DFT results

| Formula | Space group | Functional | Atomic volume [Å^3/atom] |
|---|---|---|---|
| Ta5W3 | Cmmm | EAM (force field) | 17 |